DFT results

DFT (LDA) gives Sr2NiP [Amm2, No. 38] a mean atomic volume of 23.6 Å^3/atom. HSE06+D3(BJ) predicts that 1T-tantalum disulfide ((0001)-plane biaxial strain: +2.4%) has a computed band gap of 0.00 eV. DFT-PBEsol gives ordered In0.8Ga0.2P0.2As0.8 [Imm2, No. 44] (uniaxial strain ∥ [010]: -0.8%) a mean atomic volume of 26.4 Å^3/atom. DFT-HSE06 predicts that LaYFe2Ge2Si4 [Amm2, No. 38] has a lowest optical-branch frequency at the BZ center (negative for an imaginary mode) of 97.90 cm-1. DFT (LDA) predicts that Li2InBr3 [P-4m2, No. 115] (pressure: 4 GPa) has a lowest optical-branch frequency at the BZ center (negative for an imaginary mode) of 25.41 cm-1, a mean high-frequency relative permittivity of 4.668, a polarization-averaged long-wavelength refractive index of 2.160 and an extraordinary minus ordinary refractive index of -0.172. DFT (LDA) gives Rb2LaYO4 [P2/m, No. 10] a mean high-frequency relative permittivity of 3.850 and a polarization-averaged long-wavelength refractive index of 1.962. DFT-r2SCAN gives nickel monosilicide [P4/nmm, No. 129] (lattice fixed to that of PdSi) a mean nearest-neighbour distance of 2.438 Å and a mean bond length between the Ni site and its 6 nearest neighbours of 2.513 Å. PBEsol+SOC gives SrScIr4 [F-43m, No. 216] (lattice fixed to that of SrYIr4) a DOS near EF (about ±0.2 eV) of 0.955 states/eV per atom. DFT-PBEsol gives ordered Zn0.5Hg0.5S [Pmn2_1, No. 31] ((001)-plane biaxial strain: -0.75%) (remark: without LO-TO splitting) a highest optical phonon frequency at Γ of 328 cm-1. DFT (LDA) gives SrCd2PtPb [I4mm, No. 107] (lattice fixed to that of SrMg2PtPb) a DOS near EF (about ±0.2 eV) of 0.525 states/eV per atom. PET-OMat-S (machine-learned potential) predicts that Sr4Au2N [I4/mmm, No. 139] has a ΔHf of -0.63 eV/atom. DFT-HSE06 gives Al4GeO8 [C2/m] (+1% uniaxial strain along [100]) a computed lowest direct bandgap of 5.997 eV. HISS predicts that LiICl [P1, No. 1] has a mean atomic volume of 31.6 Å^3/atom. DFT-HSE06 predicts that Ni5Tl [Cmmm] (remark: doubtful: the cell isn't fully relaxed) has a net spin moment of 0.64 μB per atom. PET-MAD-S 1.6 (machine-learned potential) gives Fr2KYCl6 [Fm-3m, No. 225] (remark: without LO-TO splitting) a highest optical phonon frequency at Γ of 275 cm-1. rVV10 gives SBr [Aea2, No. 41] (pressure: 4 GPa) (remark: without LO-TO splitting) a highest optical phonon frequency at Γ of 522 cm-1. DFT-r2SCAN gives Cu2InGaSe2S2 [Fmm2] (-2.25% uniaxial strain along [010]) a cell length a of 7.823 Å, a cell parameter along the b axis of 7.729 Å, a length of lattice vector c of 11.23 Å, a crystal density of 5.219 g/cm^3, a mean nearest-neighbour distance of 2.344 Å and a minimum first-shell coordination distance d_min of Se of 2.407 Å. r2SCAN+D3(BJ) gives HfTi2S3Se2Te [Cm] an average distance d_avg from Hf to the 6 nearest atoms of 2.545 Å and an average distance d_avg from Ti to the 6 nearest atoms of 2.570 Å. rVV10 predicts that Cu2TeBr6 [R-3] (-1.2% uniaxial strain along [1-100]) (remark: without LO-TO splitting) has a highest optical phonon frequency at Γ of 197 cm-1. DFT (LDA) predicts that KCdP [P-6m2, No. 187] has a conduction-band effective mass of 0.06 m_e. r2SCAN+D3(BJ) predicts that beta-V2O5 [P21/m] (+2.4% uniaxial strain along [100]) has an E(ε) − E(0) of 3.068 meV atom⁻¹. GAM predicts that CaCu2Al3 [P6/mmm] has a computed band gap of 0.00 eV. DFT-r2SCAN predicts that Sc2TiN [Immm, No. 71] (lattice fixed to that of Sc2ZrN) has an electron-phonon resistivity at 300 K of 52.4 μΩ cm. DFT-HSE06 gives LiZnPSe4 [I-4, No. 82] a computed lowest direct bandgap of 3.148 eV.